First-principles data

When Er on Cu's site in Cu2O [Pn-3m] (with the pure elements as reservoirs) is calculated with rev-vdW-DF2 with HSE06 band edges (remark: not converged with the cell's size; the guest's 4f shell is frozen; not checked against measurements), the formation energy with Fermi level in mid gap is -2.86 eV and the most stable charge with Fermi level in mid gap is 2 e. We ran HSE06 hybrid DFT on Rh incorporated on the Ti sublattice in anatase (titanium(IV) oxide) (each chemical potential set to the energy per atom of the pure element) (remark: a hybrid suits this metal reservoir poorly; not checked against measurements) and found that its formation energy with Fermi level in mid gap is 8.38 eV, its most stable charge with Fermi level in mid gap is 0.00 e, its formation energy with Fermi level at valence band top (charge +3) is 5.38 eV, its formation energy with Fermi level at valence band top (charge +2) is 6.07 eV, its formation energy with Fermi level at valence band top (charge +1) is 7.02 eV and its formation energy with Fermi level at valence band top (charge 0) is 8.38 eV. We ran rev-vdW-DF2 with HSE06 band edges on Sn incorporated on the Te sublattice in tellurantimony (diantimony tritelluride) (Wyckoff position 6c, 3-fold coordinated by Sb, mean distance 3.00 Å, elemental reservoirs) (remark: an unsure finite-size correction; a lower state may be missing; not checked against measurements) and found that its formation energy with Fermi level in mid gap is 0.39 eV and its most stable charge with Fermi level in mid gap is -2 e. We ran r²SCAN with HSE06 band edges on P on Zr's site in monoclinic ZrO2 [P21/c] (with the pure elements as reservoirs) (remark: not checked against measurements) and found that its formation energy with Fermi level in mid gap is 6.32 eV and its most stable charge with Fermi level in mid gap is 1 e.